Simulation summary

Q: What does PBE give for Al5Cu4Ag (C2/m, no. 12)?
A: The density of states within about 0.2 eV of the Fermi level is 0.222 states/eV per atom.

Task: estimate the PBE result for rock-salt TaC (-2% biaxial strain in the (001) plane) (remark: without LO-TO splitting).
Answer: top optical phonon 606 cm⁻¹